formula & system & functional & remark & I$_{IR}$ per cell (E ⊥ surface) [km/mol] \\
\hline
β-Si3N4(0001) with 6.0 NH2 and 6.0 NH per nm² & band of the symmetric Mo-Cl stretch of Cl bonded to Mo (one mode per cell) at the reacting site after the step N-H* + MoCl5 → N-MoCl4* + HCl, 1.5 nm² cell & rev-vdW-DF2 & not checked against measurements; other bonds also changed, which the equation doesn't show; the product may have lower forms; less sure, as it couples to atoms that were held & 8.6 \\